DFT results

| Crystal | Symmetry | Functional | Result |
|---|---|---|---|
| SmMoO4F | P21/c | r²SCAN | avg. Bader vol. (Sm) 14.7 Å^3; avg. Bader vol. (Mo) 10.4 Å^3; avg. Bader vol. (O) 15.7 Å^3; avg. Bader vol. (F) 14.6 Å^3 |
| orthorhombic La$_3$Cu$_4$Si$_4$ | Immm, no. 71 | r²SCAN | Si 3p PDOS per atom integrated over occupied states 3.2; silicon 3p band centre (filled states only, Fermi level at zero) -2.63 eV |
| orthorhombic MnRh$_4$Al$_3$ | Pmmm, no. 47 | r²SCAN | elastic stiffness C44 95.9 GPa; elastic stiffness C55 122 GPa; elastic stiffness C66 121 GPa |
| V5Si3N | P63/mcm | r²SCAN | L* 76; a* value 1; CIELAB b* (+ yellow, − blue) 3; C* 3 |